First-principles data

formula; functional; remark; result
Al-terminated 211 MAX-structured Nb2AlC (0001)–Cr (110) interface; r2SCAN+rVV10; -; "W_sep 3.77 J/m²; work of adhesion Wad (at most 2γ_metal) 3.77 J/m²; equilibrium contact angle 78.2 °; interface spacing 2.15 angstrom"
BaSe (100) [Fm-3m] deposited on MgGeP2 (110) [I-42d]; r2SCAN+rVV10; -; "W_sep 0.476 J/m²; minimum distance across the interface d_min 2.61 angstrom; interface dipole potential step ΔV -1.36 eV"
Tl (0001) [P6_3/mmc] deposited on TiCoSb (100) [F-43m]; r2SCAN+rVV10; this method failed a lab check: work of separation; W_sep 1.64 J/m²
P63/mmc Cr2AlC(0001) on P-6m2 InSe(0001); r2SCAN+rVV10; this method failed a lab check: work of separation; W_sep 1.78 J/m²
YP (100) [Fm-3m] deposited on W (100) [Im-3m]; r2SCAN+rVV10; -; "W_sep 2.85 J/m²; minimum distance across the interface d_min 2.45 angstrom; contact potential difference (CPD) -0.449 eV"
Mg2Sn (110) [Fm-3m] deposited on AlInP2 (100) [P-4m2] [zincblende (110)]; r2SCAN+rVV10; -; "W_sep 1.01 J/m²; minimum distance across the interface d_min 2.56 angstrom; interface dipole potential step ΔV -0.408 eV"
MoO2 (10-1) [P2_1/c] deposited on TiSi (110) [Pnma]; r2SCAN+rVV10; -; "W_sep 2.11 J/m²; minimum distance across the interface d_min 1.70 angstrom; contact potential difference (CPD) 1.99 eV"
Al2O3 (100) [C2/m] deposited on MoSe2 (0001) [P6_3/mmc]; r2SCAN+rVV10; -; "W_sep 0.387 J/m²; minimum distance across the interface d_min 3.23 angstrom; interface dipole potential step ΔV 0.111 eV"
P-3m1 SnS2(0001) on P-3m1 HfS2(0001); r2SCAN+rVV10; -; "W_sep 0.295 J/m²; minimum distance across the interface d_min 3.68 angstrom; interface dipole potential step ΔV -0.0117 eV"
ζ-Fe2N-structured Mo2C (111)–Fe (110) interface; r2SCAN+rVV10; -; "W_sep 4.06 J/m²; work of adhesion Wad (at most 2γ_metal) 4.06 J/m²; equilibrium contact angle 64.6 °; interface spacing 1.48 angstrom"
Hf2S (0001) [P6_3/mmc] deposited on SrTe (100) [Fm-3m], fit 2; r2SCAN+rVV10; this method failed a lab check: work of separation; W_sep 1.13 J/m²
Pnma MoO3(100) on R-3m NaTmS2(10-11); r2SCAN+rVV10; -; "W_sep 0.352 J/m²; minimum distance across the interface d_min 2.20 angstrom; interface dipole potential step ΔV 1.16 eV"
YbIn (100) [Pm-3m] deposited on ZrSi2 (010) [Cmcm]; r2SCAN+rVV10; -; "W_sep 3.41 J/m²; minimum distance across the interface d_min 3.00 angstrom; contact potential difference (CPD) -2.38 eV"
Pt3Ge (101) [I4/mcm] deposited on Ru (0001) [P6_3/mmc]; r2SCAN+rVV10; -; "W_sep 4.37 J/m²; minimum distance across the interface d_min 2.61 angstrom; contact potential difference (CPD) 0.245 eV"
Fe (110) [Im-3m] deposited on Pa (110) [I4/mmm]; r2SCAN+rVV10; -; "W_sep 4.24 J/m²; minimum distance across the interface d_min 2.57 angstrom; contact potential difference (CPD) 1.37 eV"
P63/mmc V2GaC(0001) on P-3m1 Co2AlSi2(0001); r2SCAN+rVV10; -; "W_sep 4.40 J/m²; minimum distance across the interface d_min 2.32 angstrom; contact potential difference (CPD) -0.259 eV"